tetragonal AgScTe2 (space group P4/mmm, No. 123), pressurized to 1 GPa / DFT (PBE) / lattice constant a 4.189 Å / lattice constant c 5.898 Å / density 6.546 g/cm³ / mean distance to the nearest neighbour 2.949 Å
CoNi3Si8 (space group Cmmm) / DFT (PBE) / lattice constant a 7.652 Å / lattice constant b 10.77 Å / lattice constant c 3.833 Å / density 4.831 g/cm³ / mean distance to the nearest neighbour 2.323 Å